compound, space group, method, calculated E_gap [eV]
trigonal Cd7BeS6Se2, "P3m1, trigonal", PBEsol, 0.65